Relaxed structures from a DFT study of Si on Hf's site near the interface of amorphous HfO2 on amorphous In3GaZn2O8

They can include metastable forms and reference structures, such as a clean host or a free molecule. Learned potentials proposed many of the starting structures, and made any amorphous part.

A periodic cell (Ga10Hf39In30O160SiZn20), relaxed in HSE06:
260
Lattice="11 0 0 0 11 0 0 0 26.6804" pbc="T T T"
O 4.361 5.786 0.317
In 1.73 9.252 0.275
O 5.061 0.036 0.532
O 3.493 8.295 0.706
Ga 0.832 4.089 0.762
O 10.504 5.401 0.916
In 9.635 1.837 0.964
Zn 5.066 1.894 1.122
O 0.424 7.782 1.114
O 7.038 5.316 1.423
Zn 6.903 7.401 1.424
O 7.427 9.686 1.467
O 8.858 7.366 1.55
In 9.6 9.409 1.792
In 1.89 0.95 1.948
O 0.602 2.601 1.919
O 0.686 10.219 1.89
O 1.944 5.081 1.965
In 4.848 9.527 1.962
In 3.659 6.533 2.092
Zn 7.206 0.413 2.33
O 3.557 2.154 2.442
Zn 5.95 4.141 2.447
In 8.899 5.277 2.351
Ga 0.734 6.468 2.412
O 9.224 0.422 2.486
O 6.45 2.292 2.517
O 5.375 7.632 2.748
O 9.168 3.213 2.764
O 3.098 10.41 2.912
Zn 3.022 3.827 3.27
O 2.121 7.378 3.257
O 4.603 5.043 3.428
O 5.748 10.706 3.557
O 10.481 5.991 3.654
In 1.502 9.262 3.684
Zn 4.187 0.84 3.859
O 10.226 9.097 3.875
Zn 7.769 2.447 3.983
In 10.993 3.334 4.008
O 7.876 5.621 4.235
O 0.642 1.26 4.299
In 9.905 0.115 4.522
O 1.832 3.996 4.74
In 5.731 6.582 4.661
In 9.199 7.388 4.667
O 7.969 0.671 4.946
O 7.242 8.098 4.854
In 6.594 9.929 5.338
O 3.421 1.291 5.513
O 9.761 3.642 5.624
O 7.028 3.088 5.685
O 3.786 6.895 5.656
O 1.792 9.31 5.728
Ga 8.052 4.648 5.851
In 2.566 5.248 6.224
In 1.482 1.062 6.258
O 6.286 5.518 6.346
O 4.691 9.688 6.309
O 10.59 0.004 6.515
Ga 3.294 8.457 6.49
O 9.843 7.896 6.552
Ga 4.207 0.376 6.917
Zn 5.473 3.576 6.871
In 7.573 1.41 6.959
Zn 0.26 9.139 6.966
O 7.385 10.345 7.224
O 5.518 1.542 7.399
O 8.783 5.273 7.443
O 0.957 5.485 7.446
O 3.801 4.233 7.478
In 10.535 3.934 7.654
O 2.688 0.231 7.918
O 0.805 2.204 7.913
Ga 9.092 7.006 7.937
O 9.03 2.287 8.068
Zn 6.288 6.039 8.174
O 2.738 8.081 8.199
In 10.242 0.555 8.559
O 7.482 7.519 8.733
O 6.29 4.065 8.795
O 0.391 9.756 8.834
Zn 1.418 6.685 8.954
In 6.979 9.6 9.104
Zn 2.1 1.847 9.339
O 10.343 6.989 9.286
Zn 5.377 1.248 9.414
In 4.264 4.403 9.54
In 2.527 9.703 9.536
O 4.979 10.321 9.602
O 7.238 1.264 9.739
In 7.971 3.351 9.752
O 10.001 4.209 9.775
O 5.214 6.385 9.84
O 8.966 10.016 9.756
O 3.939 2.382 9.864
O 2.6 5.578 10.154
Ga 10.44 8.781 10.249
O 10.375 1.16 10.512
O 1.256 8.062 10.625
O 2.276 0.379 10.746
Ga 9.76 5.879 10.777
In 6.931 6.997 11.015
In 8.463 0.572 11.248
O 1.61 2.881 11.193
O 7.977 5.235 11.15
In 3.703 7.067 11.174
O 6.609 9.019 11.197
O 9.111 7.63 11.338
In 10.569 3.003 11.539
O 3.495 9.058 11.563
Ga 5.093 10.029 11.569
Zn 0.704 0.362 11.84
O 8.493 2.689 11.765
In 3.529 1.847 11.912
O 4.035 3.994 12.026
In 2.004 4.711 12.04
O 10.763 9.665 12.092
O 10.832 5.191 12.164
O 5.364 0.779 12.265
O 5.366 6.621 12.564
In 1.311 8.314 12.733
Zn 8.095 4.21 12.919
O 2.42 6.56 12.897
O 10.809 1.534 13.146
In 9.027 8.773 13.076
O 8.062 10.717 13.057
Ga 4.976 4.931 13.275
O 2.581 0.979 13.588
O 5.117 9.739 13.699
O 6.453 3.943 13.768
O 10.663 7.553 13.84
O 1.258 3.969 14.008
Zn 5.637 7.871 14.05
Hf 6.308 0.312 14.232
O 7.581 7.822 14.168
Hf 0.121 5.684 14.326
O 9.239 4.786 14.401
Zn 3.336 10.362 14.396
Zn 9.686 0.767 14.618
Hf 1.161 2.05 14.686
O 2.19 8.726 14.813
O 4.37 4.992 14.974
O 5.245 1.847 15.154
O 0.41 0.018 15.386
O 8.021 0.383 15.447
Zn 8.324 6.668 15.466
O 10.374 2.461 15.612
Hf 5.788 3.871 15.749
O 4.51 7.794 15.734
O 1.798 6.315 15.764
Si 2.882 7.575 15.811
O 5.708 10.606 16.119
O 10.205 6.001 16.204
O 2.431 2.342 16.251
O 7.039 5.404 16.349
O 3.008 10.734 16.337
O 7.584 2.805 16.405
Hf 9.287 3.938 16.363
Hf 1.199 9.894 16.764
Hf 4.333 1.149 16.869
O 7.663 7.891 17.057
Hf 5.832 8.88 17.202
Hf 7.867 0.999 17.338
O 4.64 3.337 17.372
O 2.488 8.051 17.367
O 10.81 8.307 17.427
O 0.25 4.16 17.529
Hf 0.681 6.415 17.646
O 9.538 10.712 17.716
Hf 2.125 3.337 17.915
O 8.759 4.721 18.171
O 5.998 1.247 18.301
O 9.309 2.108 18.302
Hf 7.156 6.005 18.309
O 5.327 7.387 18.447
Hf 9.04 8.825 18.367
O 4.556 9.903 18.519
O 7.226 9.985 18.475
O 1.269 10.763 18.56
O 3.386 1.847 18.702
O 2.227 5.246 18.696
O 0.93 2.222 19.162
Hf 10.491 0.618 19.312
O 6.05 4.774 19.261
Hf 5.283 2.983 19.441
Hf 10.148 3.726 19.411
O 10.751 5.928 19.488
O 8.383 7.197 19.498
Hf 3.685 8.197 19.457
O 1.577 7.777 19.802
O 10.033 9.508 20.033
Hf 5.931 10.717 20.014
Hf 2.513 0.731 20.156
O 6.877 2.428 20.499
Hf 1.591 5.832 20.642
O 4.559 1.051 20.742
O 9.86 2.027 20.749
O 8.753 4.53 20.68
O 3.688 6.572 20.666
O 2.749 9.777 20.778
O 5.092 9.057 20.918
O 0.647 0.24 21.064
O 4.353 3.708 21.143
O 0.518 4.067 21.055
Hf 9.349 6.357 21.138
Hf 0.735 9.114 21.219
O 7.382 10.625 21.337
O 2.334 1.986 21.758
O 0.15 7.012 21.883
Hf 7.561 3.495 21.968
Hf 0.346 2.218 22.119
O 8.092 7.618 22.097
Hf 4.444 5.508 22.24
O 6.462 5.214 22.374
O 2.306 5.67 22.54
Hf 3.932 9.174 22.63
Hf 4.204 2.179 22.67
Hf 8.256 9.533 22.656
O 2 8.591 22.841
O 10.265 9.414 22.818
O 4.223 0.073 23.137
O 8.902 5.363 23.053
O 6.245 2.38 23.239
O 8.944 2.64 23.289
O 4.836 7.395 23.273
O 4.077 4.067 23.639
O 0.617 0.719 23.743
O 0.462 3.301 23.849
Hf 7.305 6.593 23.792
Hf 1.379 6.888 23.827
O 8.644 10.93 24.233
O 7.321 8.657 24.254
O 3.246 1.867 24.588
Hf 9.732 4.252 24.575
Hf 7.571 1.718 24.668
Hf 10.537 10.278 24.704
O 3.793 9.227 24.848
O 6.16 0.217 24.939
O 10.97 5.938 24.918
O 5.794 5.82 24.992
O 2.84 6.325 25.042
O 0.615 8.536 25.247
Hf 4.151 0.148 25.282
Hf 1.19 1.926 25.283
O 8.049 3.522 25.485
O 8.464 6.231 25.456
Hf 3.858 4.346 25.608
Hf 4.524 7.405 25.584
Hf 7.315 9.913 26.073
O 10.867 0.594 26.211
O 10.602 3.136 26.217
O 9.316 9.17 26.215
O 2.172 3.537 26.297
Zn 6.762 4.689 26.306
O 5.273 3.203 26.419
Hf 10.049 7.132 26.367
O 2.393 0.31 26.511
O 6.075 8.313 26.543
O 7.979 0.973 26.614

A periodic cell (Ga10Hf39In30O160SiZn20, charge -1, net moment 1 μB), relaxed in HSE06:
260
Lattice="11 0 0 0 11 0 0 0 26.6804" pbc="T T T"
O 4.352 5.775 0.305
In 1.731 9.249 0.279
O 5.059 0.027 0.516
O 3.499 8.289 0.691
Ga 0.819 4.089 0.757
O 10.479 5.385 0.886
In 9.622 1.838 0.964
Zn 5.061 1.888 1.122
O 0.441 7.751 1.092
O 7.027 5.313 1.414
Zn 6.9 7.4 1.42
O 8.858 7.364 1.525
O 7.416 9.686 1.456
In 9.593 9.403 1.794
O 0.582 2.598 1.896
O 0.679 10.2 1.879
In 1.862 0.947 1.983
O 1.935 5.077 1.957
In 4.839 9.53 1.967
In 3.662 6.525 2.089
In 8.892 5.274 2.344
Zn 7.207 0.398 2.365
O 3.548 2.151 2.434
Ga 0.741 6.467 2.418
O 9.22 0.414 2.476
O 6.443 2.282 2.511
Zn 5.961 4.139 2.473
O 5.376 7.63 2.734
O 9.154 3.21 2.755
O 3.092 10.406 2.913
Zn 3.019 3.821 3.276
O 2.129 7.377 3.254
O 4.596 5.042 3.428
O 10.48 5.976 3.645
O 5.741 10.696 3.562
In 1.502 9.258 3.705
Zn 4.19 0.847 3.853
O 10.227 9.085 3.872
Zn 7.766 2.448 3.983
In 10.98 3.346 4.008
O 7.866 5.613 4.229
O 0.651 1.264 4.276
In 9.909 0.111 4.519
O 1.827 3.991 4.747
In 5.725 6.583 4.664
In 9.198 7.384 4.676
O 7.967 0.669 4.942
O 7.237 8.089 4.864
In 6.597 9.923 5.35
O 3.426 1.302 5.508
O 9.753 3.653 5.635
O 7.018 3.09 5.685
O 3.789 6.894 5.667
O 1.801 9.296 5.751
Ga 8.044 4.652 5.855
In 1.481 1.096 6.25
In 2.56 5.25 6.223
O 4.696 9.689 6.332
O 6.281 5.515 6.354
O 10.599 0.021 6.516
Ga 3.303 8.452 6.51
O 9.838 7.907 6.564
Ga 4.206 0.384 6.911
In 7.574 1.414 6.949
Zn 5.465 3.58 6.869
Zn 0.258 9.152 6.966
O 7.394 10.35 7.24
O 5.517 1.546 7.411
O 3.789 4.225 7.483
O 8.772 5.281 7.456
O 0.954 5.497 7.454
In 10.53 3.946 7.658
O 2.69 0.254 7.924
O 0.801 2.219 7.923
Ga 9.087 7.014 7.945
O 9.018 2.295 8.082
Zn 6.287 6.046 8.177
O 2.764 8.079 8.23
In 10.241 0.564 8.556
O 6.283 4.075 8.807
O 7.477 7.524 8.753
O 0.395 9.764 8.842
Zn 1.419 6.694 8.954
In 6.975 9.611 9.115
Zn 2.108 1.851 9.333
O 10.341 6.996 9.296
Zn 5.368 1.249 9.411
In 4.26 4.411 9.536
In 2.534 9.718 9.533
O 4.963 10.321 9.628
O 7.224 1.263 9.763
In 7.963 3.352 9.755
O 9.997 4.217 9.787
O 5.205 6.397 9.848
O 8.967 10.017 9.772
O 3.939 2.391 9.879
O 2.595 5.58 10.164
Ga 10.443 8.786 10.251
O 10.373 1.166 10.515
O 1.263 8.067 10.632
O 2.281 0.384 10.754
Ga 9.756 5.885 10.783
In 6.925 7.004 11.012
O 1.607 2.881 11.207
O 7.972 5.242 11.162
In 3.69 7.08 11.173
O 6.607 9.027 11.216
In 8.464 0.574 11.253
O 9.109 7.633 11.349
In 10.564 3.009 11.537
O 3.485 9.064 11.612
Ga 5.086 10.034 11.583
Zn 0.702 0.369 11.833
O 8.491 2.692 11.776
In 3.528 1.852 11.918
O 4.027 3.994 12.049
In 2.001 4.714 12.043
O 10.764 9.672 12.099
O 10.83 5.199 12.174
O 5.362 0.783 12.287
O 5.355 6.627 12.57
In 1.318 8.331 12.736
Zn 8.093 4.219 12.921
O 2.401 6.56 12.915
O 10.811 1.537 13.149
In 9.028 8.778 13.078
O 8.071 10.726 13.072
Ga 4.969 4.94 13.286
O 2.584 0.983 13.599
O 5.124 9.742 13.718
O 6.452 3.958 13.778
O 10.667 7.569 13.851
O 1.258 3.974 14.021
Zn 5.641 7.874 14.049
Hf 6.311 0.318 14.236
O 7.583 7.83 14.178
Hf 0.132 5.698 14.323
O 9.241 4.797 14.404
Zn 3.339 10.364 14.396
Zn 9.684 0.763 14.61
Hf 1.159 2.054 14.684
O 2.193 8.732 14.83
O 4.368 5 14.988
O 5.25 1.855 15.162
O 0.409 0.017 15.387
O 8.023 0.391 15.455
Zn 8.331 6.666 15.461
O 10.372 2.456 15.614
O 4.516 7.796 15.738
Hf 5.789 3.878 15.755
O 1.805 6.318 15.771
Si 2.889 7.577 15.818
O 5.713 10.614 16.128
O 10.214 6.006 16.204
O 2.431 2.341 16.251
O 7.036 5.415 16.35
O 3.013 10.736 16.339
O 7.587 2.815 16.41
Hf 9.296 3.941 16.358
Hf 1.204 9.895 16.759
Hf 4.336 1.151 16.872
O 7.669 7.894 17.057
Hf 5.838 8.883 17.2
Hf 7.869 1.006 17.341
O 4.633 3.342 17.376
O 2.499 8.05 17.376
O 10.816 8.311 17.426
O 0.256 4.16 17.524
Hf 0.686 6.417 17.647
O 9.539 10.716 17.715
Hf 2.133 3.338 17.913
O 8.765 4.726 18.163
O 6 1.252 18.302
O 9.313 2.111 18.302
Hf 7.163 6.009 18.307
O 5.334 7.393 18.448
Hf 9.045 8.829 18.364
O 4.559 9.906 18.516
O 7.229 9.987 18.474
O 1.272 10.764 18.556
O 3.388 1.845 18.701
O 2.231 5.248 18.694
O 0.934 2.223 19.157
Hf 10.496 0.62 19.31
O 6.052 4.777 19.251
Hf 5.285 2.988 19.444
Hf 10.153 3.727 19.408
O 10.753 5.928 19.483
O 8.391 7.2 19.495
Hf 3.685 8.2 19.453
O 1.577 7.777 19.798
O 10.034 9.512 20.029
Hf 5.932 10.718 20.012
Hf 2.515 0.732 20.155
O 6.881 2.439 20.495
Hf 1.593 5.833 20.64
O 4.562 1.054 20.739
O 9.866 2.027 20.745
O 8.751 4.529 20.665
O 3.69 6.575 20.66
O 2.752 9.777 20.77
O 5.096 9.06 20.916
O 0.518 4.07 21.049
O 0.651 0.238 21.06
O 4.348 3.712 21.135
Hf 9.351 6.353 21.138
Hf 0.737 9.115 21.217
O 7.387 10.628 21.328
O 2.333 1.989 21.752
O 0.151 7.011 21.877
Hf 7.567 3.502 21.971
Hf 0.345 2.217 22.124
O 8.096 7.614 22.089
Hf 4.443 5.512 22.24
O 6.459 5.215 22.364
O 2.306 5.674 22.534
Hf 3.935 9.174 22.63
Hf 8.261 9.531 22.647
Hf 4.203 2.181 22.67
O 2.003 8.591 22.832
O 10.27 9.41 22.808
O 8.897 5.351 23.036
O 4.213 0.076 23.128
O 6.244 2.381 23.225
O 8.949 2.637 23.281
O 4.841 7.393 23.261
O 4.075 4.068 23.63
O 0.613 0.721 23.736
O 0.464 3.304 23.841
Hf 7.301 6.593 23.789
Hf 1.377 6.891 23.828
O 7.321 8.658 24.236
O 8.647 10.93 24.213
O 3.247 1.873 24.581
Hf 9.73 4.251 24.575
Hf 7.57 1.712 24.658
Hf 10.534 10.274 24.704
O 3.803 9.225 24.835
O 6.157 0.214 24.92
O 10.968 5.937 24.903
O 5.791 5.815 24.983
O 2.84 6.323 25.028
O 0.618 8.534 25.236
Hf 4.145 0.149 25.281
Hf 1.185 1.917 25.289
O 8.467 6.226 25.433
O 8.033 3.525 25.463
Hf 3.85 4.335 25.602
Hf 4.524 7.401 25.585
Hf 7.309 9.914 26.068
O 10.859 0.585 26.202
O 10.59 3.122 26.195
O 9.31 9.166 26.197
O 2.157 3.543 26.282
Zn 6.745 4.675 26.307
O 5.263 3.184 26.396
Hf 10.047 7.129 26.362
O 2.386 0.31 26.494
O 6.089 8.297 26.517
O 7.979 0.97 26.588
